DFT results

1. NdU₂Ni₉ in R3̄m: DFT (r2SCAN) (remark: 4f moments left out) total magnetic moment per atom 0.00 μB/atom
2. Mn₅Fe in P4/mmm: DFT (r2SCAN) total magnetic moment per atom 0.95 μB/atom
3. Sc₆CoTe₂ in P6̄2m: DFT (r2SCAN) total magnetic moment per atom 0.00 μB/atom
4. Ta₂PdS₅ in Cmcm: r2SCAN+rVV10 total magnetic moment per atom 0.00 μB/atom